DFT results

Crystal; Symmetry; Case; Method; Remark; Result
Ba2SeH2; I4/mmm; +1% biaxial strain in the (100) plane; PET-OMat-S+D3(BJ) (machine-learned potential); without LO-TO splitting; highest-frequency Γ mode without LO–TO splitting 831 cm⁻¹
FePdPt2; P4/mmm; +1.5% uniaxial strain along [110]; PET-OMat-S (machine-learned potential); without LO-TO splitting; highest-frequency Γ mode without LO–TO splitting 205 cm⁻¹
1T-titanium ditelluride; P-3m1; uniaxially strained by +1.5% along [1-100], zero transverse strain; SCAN+rVV10; -; "D(E) averaged from about 0.2 eV below to about 0.2 eV above EF 0.436 states/eV per atom; average electron speed at the Fermi level 3.915 10⁵ m/s; ΔE vs. the undeformed cell 1.015 meV atom⁻¹; uniaxial normal stress (compression negative) 1.203 GPa"
Cu6SiO8; F-43m; -; MACE-MPA-0 (machine-learned potential); -; "shear modulus (VRH average) 3.94 GPa; modulus of elasticity (Hill average) 11.48 GPa; C11 46.69 GPa; C12 44.47 GPa; C44 8.52 GPa; Hill-averaged Poisson ratio 0.458"
monoclinic In2Hf2O7; C2/m; -; DFT (PBEsol); -; average volume per atom 15 Å^3/atom
orthorhombic Ti4Bi2Sb5As; Amm2; -2.4% (010) biaxial strain; HSEsol; -; "D(E) averaged from about 0.4 eV below to about 0.4 eV above EF 0.257 states/eV per atom; ΔE vs. the undeformed cell 17.04 meV atom⁻¹; mean biaxial stress (tension positive) -5.743 GPa"
monoclinic Ga2AlAsSe3; Cm; -; DFT-LDA; -; effective mass of electrons 0.10 mₑ
hexagonal Nb6CN5; P-6m2; -; SOGGA; -; D(E) averaged from about 0.4 eV below to about 0.4 eV above EF 0.287 states/eV per atom
triclinic VNIBr3; P-1; -; HSE06+D3(BJ); -; "calculated smallest direct gap 2.126 eV; mh* (harmonic average over directions) 1.281 mₑ"
triclinic Sb3P; P-1; -; rVV10; without LO-TO splitting; highest-frequency Γ mode without LO–TO splitting 277 cm⁻¹
cubic RhAsSe; P213; pressure: 20 GPa; HSE06 hybrid DFT; -; calculated smallest direct gap 2.146 eV
CoNiAgIr; Pmm2; +0.5% uniaxial strain along [010]; DFT-LDA; -; net magnetic moment μ 0.6 μ_B/atom
trigonal Sc3In2GaN6; P3m1; shear strain of +2.25% between the [1-100] and [0001] directions; r2SCAN meta-GGA; -; "ΔE vs. the undeformed cell 1.221 meV atom⁻¹; shear stress 1.216 GPa"
half-Heusler HfRhSb; F-43m; -; DFT-LDA; without LO-TO splitting; highest-frequency Γ mode without LO–TO splitting 210 cm⁻¹
TiCuSi2; P4/nmm; -; DFT (PBEsol); -; E_form -0.5 eV per atom
Hg2Zn3S2Te3; R3m; +1.5% shear strain between [1-100] and [11-20]; DFT (PBEsol); without LO-TO splitting; highest-frequency Γ mode without LO–TO splitting 308 cm⁻¹
tetragonal NbVAu2; P4/mmm; +0.75% (110) biaxial strain; optPBE-vdW; -; "D(E) averaged from about 0.2 eV below to about 0.2 eV above EF 1.201 states/eV per atom; average electron speed at the Fermi level 3.267 10⁵ m/s"
γ-germanium nitride; Fd-3m; -; rev-vdW-DF2; -; average volume per atom 10 Å^3/atom
orthorhombic HgSiS; Pmn21; -; DFT (PBEsol); -; "crystal density 7.037 g/cc; mean nearest-neighbour distance 2.511 Å; a 3.285 Å; unit-cell edge length b 7.323 Å; unit-cell edge length c 5.115 Å; average of the 5 shortest interatomic distances from the S site 2.614 Å"
Ti3AuRh2; P4/mmm; -; DFT (PBEsol); -; net magnetic moment μ 0.0 μ_B/atom
orthorhombic ZrSn2; Cmcm; -; r2SCAN meta-GGA; -; D(E) averaged from about 0.2 eV below to about 0.2 eV above EF 0.315 states/eV per atom
tetragonal Ba2ZrS2Te2; I4/mmm; -; HSE06 hybrid DFT; -; calculated smallest direct gap 0.642 eV
orthorhombic BeZnS2; Pmc21; -; SG4; -; "aggregate compressional wave velocity VP 6.503 km/s; polycrystalline transverse sound velocity 3.591 km/s; ΘD (elastic) 468.2 K"
Bi3Sb2Te; P-3m1; -; r2SCAN meta-GGA; -; calculated energy band gap 0.0 eV